Computed values

We ran r²SCAN+rVV10 on the In2S3 analogue of monolayer α-In2Se3 (at +4% biaxial strain, uniform polarization reversal at fixed lattice, starting with the fourfold metal below and sixfold above, s is the path length over all atoms) (remark: not checked against measurements) and found that its height of the middle anion above the metals' mean at s = 2.11 Å is 0.08 Å and its height of the middle anion above the metals' mean at s = 2.4 Å is 0.00 Å.